{"formula": "WPd3", "sg": "Pmmn, No. 59", "xc": "r2SCAN", "real permittivity ε′ at 633 nm": 7.7, "imaginary part of the relative permittivity at 633 nm": 32}
{"formula": "KCr(PO4)F", "sg": "Pna21, No. 33", "xc": "HSE06", "theoretical band gap [eV]": 4.46}
{"formula": "Sc4MgPdCu2", "sg": "R-3m, No. 166", "xc": "r2SCAN", "⟨V_Bader⟩(Sc) [Å³]": 12.6, "⟨V_Bader⟩(Mg) [Å³]": 9.1, "⟨V_Bader⟩(Pd) [Å³]": 28.9, "⟨V_Bader⟩(Cu) [Å³]": 30.0}
{"formula": "Sc3NiPt2Sn3", "sg": "P-62m, No. 189", "xc": "r2SCAN", "intraband plasma frequency [eV]": 3.26, "root mean square (RMS) electron velocity on the Fermi surface [×10⁵ m/s]": 5.84, "ρλ [×10⁻¹⁶ Ω m²]": 27.8, "lowest plasma frequency ωp [eV]": 1.30, "maximum plasma frequency [eV]": 5.34, "ρ × λ (best axis) [×10⁻¹⁶ Ω m²]": 10.8}